Computed values

Ti6SnPb in Amm2 by vdW-DF-C09 (remark: doubtful: it includes the strain energy of another functional's geometry) → excess enthalpy over a mechanical mixture of Cmcm Ti3Sn and Cmcm Ti3Pb 1.835 meV/atom